[DFT-PBEsol] Ta₃SiGe₅ in #5: volume = 15.6 Å³/atom
[PET-MAD-S 1.6 (machine-learned potential)] Al₂In₂AsPSb₂ in #6: volume = 28.0 Å³/atom
[DFT-PBE] Ge3Si3N8 in P-6: volume = 11.6 Å³/atom
[MACE-MPA-0 (machine-learned potential)] Li2MgHg in P4/mmm: volume = 18.7 Å³/atom